Computed values

Compound	Case	Functional	Bond length Si-N (at the defect) [Å]	Net spin moment [μB]
beta-Si₃N₄	v_N-Si_N, charge state +2, C1 symmetry	r²SCAN	1.925	0